First-principles data

In the lab, unstrained CdS (P63mc) shows a band gap of 2.4 eV (295 K). When wurtzite CdS in P63mc (ε_biax = +0.5% in the (11-20) plane) is calculated with HSE06 hybrid DFT, the computed smallest valence-to-conduction band gap at the same k-point is 2.110 eV. When cubic AlP is calculated with optPBE-vdW, the mean atomic volume is 21.0 Å^3/atom. When AcAg2BSe3S in P1 is calculated with DD-PBE0, the computed bandgap energy is 1.00 eV. When KLuIn2Br6 in R3 is calculated with r2SCAN meta-GGA (remark: doubtful), the effective mass of electrons is 1.17 mₑ. When Fe7Pd in Im-3m is calculated with LAK, the N(E) within ~0.2 eV of E_F is 0.621 states/eV per atom, the spin polarization ratio near the Fermi energy is -63.99 % and the maximum site-projected spin moment is 3.072 Bohr magnetons. When Ba2CuAgCd2S5 in Cm (+2.25% equibiaxial strain in (001), other strain components zero) is calculated with MACE-MPA-0+D3(BJ) (machine-learned potential) (remark: without LO-TO splitting), the maximum zone-center phonon frequency (no LO-TO splitting) is 279 1/cm. When SrCa3Sn2O8 in Pm is calculated with GW (G0W0 from HSE06), the computed bandgap energy is 5.12 eV. We ran HSE06 hybrid DFT on SrBeSbH in P3m1 (+1.5% uniaxial strain parallel to [0001]) (remark: without LO-TO splitting) and found that its maximum zone-center phonon frequency (no LO-TO splitting) is 1489 1/cm. When Pd2In3 in P-3m1 (-1% uniaxial strain parallel to [11-20]) is calculated with GGA-PBEsol (remark: doubtful: the k-mesh, or the interpolation on it, may be too coarse; without LO-TO splitting), the maximum zone-center phonon frequency (no LO-TO splitting) is 180 1/cm. We ran HSE06 hybrid DFT on Ti3GeO8 in Pmmm (lattice parameters set to Sn3GeO8 values) and found that its computed bandgap energy is 2.41 eV. When BaPdGa in P-6m2 is calculated with GGA-PBEsol, the bulk modulus is 52 GPa. When MoVAl6 in P4/mmm is calculated with r2SCAN-L, the ΔE_f is -0.32 eV atom⁻¹. When Nb9Fe2Ru in C2/m is calculated with GGA-PBEsol, the polycrystalline P-wave velocity is 5.860 km s⁻¹, the polycrystalline transverse sound velocity is 2.921 km s⁻¹ and the Debye temperature from elastic constants is 388.6 K. When InGaAl2Sb2As2 in Cm (+1.2% uniaxial strain parallel to [010]) is calculated with PET-MAD-S 1.6 (machine-learned potential), the energy difference ΔE with respect to the unstrained lattice is 0.904 meV/atom and the tension-positive uniaxial stress is 0.886 GPa. We ran GGA-PBEsol on ZrCu2Ga in Fm-3m and found that its ΔE_f is -0.33 eV atom⁻¹. We ran r2SCAN meta-GGA on Ba2MgCl6 in P-62m (remark: without LO-TO splitting) and found that its maximum zone-center phonon frequency (no LO-TO splitting) is 256 1/cm. When D03 Fe3Ge is calculated with r2SCAN meta-GGA (remark: doubtful), the volumetric mass density is 8.373 g cm⁻³, the mean nearest-neighbor separation is 2.492 angstrom and the average of the 12 shortest interatomic distances from the Fe site is 2.620 angstrom. When SnSi4Ge2C in Pm is calculated with DFT-LDA, the mean atomic volume is 18.7 Å^3/atom. When Mg2HfZr7Zn2 in I4mm (under uniaxial strain of +3% in the [001] direction, other dimensions fixed) is calculated with GGA-PBEsol, the N(E) within ~0.4 eV of E_F is 0.952 states/eV per atom, the energy difference ΔE with respect to the unstrained lattice is 4.945 meV/atom and the tension-positive uniaxial stress is 2.570 GPa. When La2CuAuZn4SnGe in Amm2 is calculated with AM05, the N(E) within ~0.4 eV of E_F is 0.407 states/eV per atom. When CsSrTlI6 in P312 is calculated with GGA-PBEsol (remark: doubtful), the hole eff. mass (directional harmonic avg.) is 1.879 mₑ. We ran r2SCAN meta-GGA on MgIr3 in Imm2 (-2.25% biaxial strain in the (001) plane) (remark: without LO-TO splitting) and found that its maximum zone-center phonon frequency (no LO-TO splitting) is 371 1/cm. We ran PET-OMAD-S (machine-learned potential) on Ba2SrS3 in P-3m1 and found that its mean atomic volume is 30.1 Å^3/atom. When Rb2TlI3 in Immm is calculated with DFT-LDA, the ΔE_f is -1.44 eV atom⁻¹.